Computed values

1. 4H-SiC [P63mc], Er on Si's site, 4H polytype, quasi-cubic (k) Si site, charge -1: DFT (PBEsol) (remark: from a small supercell, whose images affect the defect strongly) distance from Er to C (the 3 nearest C) 2.17 Å, stretching force constant between Er and C (the 3 nearest C) 13.4 eV/Å², distance from Er to C (the 4th nearest C) 2.21 Å, stretching force constant between Er and C (the 4th nearest C) 11.4 eV/Å²